formula & space group & theory & bulk modulus B [GPa] \\
\hline
La3SbO7 & #63 & r2SCAN meta-GGA & 129 \\
MgIn2SnO6 & R3 & r2SCAN meta-GGA & 164 \\
Zn5OSe4 & #119 & r2SCAN meta-GGA & 76 \\
Sc5AsS4 & #71 & r2SCAN meta-GGA & 102 \\